Calculated properties

hexagonal gallium(III) nitride, Ti interstitial, charge +3, spin 1/2, about Cs symmetry, nucleus: Ti with 6 N at 1.83 to 2.68 Å and 5 Ga at 2.46 to 2.58 Å, part of the defect and with the most spin / r2SCAN on HSE06 geometries (remark: not checked against measurements) / nuclear quadrupole coupling constant CQ of ⁴⁷Ti: 20.4 MHz